DFT results

Crystal & Symmetry & System & Method & Remark & ∫(ρ↑ − ρ↓) dV over the atom's Voronoi cell [electrons] \\
\hline
diamond cubic Si & Fd-3m & vacancy of Si, charge -1, spin 1/2, about C2v symmetry, nucleus: Si with 4 Si at 2.36 to 2.38 Å, 4.05 Å from the atom with the most spin, mean of 2 alike & r2SCAN on HSE06 geometries & not the lowest state that a search found; the ground state is unsure & 0.032 \\